Calculated properties

InAl2P2As (P3m1); PET-OMat-S (machine-learned potential); enthalpy of formation: -0.42 eV atom⁻¹
orthorhombic SnMnRb2O3 (Pnma, #62); PBE+U; net magnetization: 0.00 μB/atom
orthorhombic NbVO4 (Pmmm, #47), no spin; PBE; a: 2.911 Å; length of lattice vector b: 6.717 Å; lattice parameter c: 6.778 Å; theoretical density: 5.208 g/cm³; nearest-neighbor distance averaged over all atoms: 1.982 Å
orthorhombic Hf2PbBaO6 (Pmm2, #25); MACE-MPA-0 (machine-learned potential); lowest zone-centre optic mode frequency (negative when imaginary): 28.65 cm^-1
triclinic ZnCoO2 (P1, #1); CHGNet 0.3.0 (machine-learned potential); θD^el: 312.9 K
trigonal SnHf2Pb3O9 (P3m1, #156); PBEsol; volume per atom: 14.0 Å³/atom
tetragonal WSnLi6S8 (P-42m, #111); PET-MAD-S 1.6 (machine-learned potential); volume per atom: 27.3 Å³/atom
monoclinic ZnBe5O6 (Cm, #8), +1% biaxial strain in the (001) plane; SevenNet-0+D3(BJ) (machine-learned potential); volume per atom: 7.7 Å³/atom
trigonal ReTiS3Se (P3m1, #156); LDA (remark: doubtful: it includes the strain energy of another functional's geometry); enthalpy of formation: -0.82 eV atom⁻¹
BiSbO4 (Cmmm); PBE; lowest zone-centre optic mode frequency (negative when imaginary): 73.85 cm^-1; one-third of the trace of the high-frequency dielectric tensor: 6.441
tetragonal ordered Ga0.5Al0.5P (P-4m2, #115); CHGNet 0.3.0 (machine-learned potential); C44: 23.91 GPa; polycrystalline Poisson's ratio ν (Hill average): 0.389; Vickers hardness (empirical model): 2.677 GPa; longitudinal acoustic velocity (polycrystalline average): 5.556 km/s; aggregate shear-wave velocity VS: 2.372 km/s; θD^el: 289.8 K
monoclinic InCdS2Br (C2/m, #12), on the lattice of CdBiS2Br; PBE; computed band gap: 0.84 eV
tetragonal ordered PbZr0.5Ti0.5O3 (I4mm, #107), +1% biaxial strain in the (001) plane; PBEsol (remark: doubtful); effective mass of electrons: 0.84 m_0
trigonal PtNbS2Se2 (P3m1, #156); PBE+D3(BJ); enthalpy of formation: -0.68 eV atom⁻¹
rhombohedral WIn6O12 (R-3, #148); PBEsol; a: 9.529 Å; lattice parameter c: 8.959 Å; theoretical density: 7.528 g/cm³; nearest-neighbor distance averaged over all atoms: 2.025 Å; vs observed: a = 9.48, c = 8.941 Å (rhombohedral, powder, X-ray diffraction)
Mg2CdZn3O6 (P3m1); PET-OMat-S (machine-learned potential); volume per atom: 10.6 Å³/atom